LDA run on stack of two WSSe monolayers with opposing dipoles (S-W-Se/Se-W-S) in the AbA BcB arrangement, 2 GPa out-of-plane compression, bottom-to-top site notation, anions capitalized (remark: not checked against measurements) finished: valence band maximum relative to the vacuum above = -5.811 eV, conduction band minimum relative to the vacuum above = -4.508 eV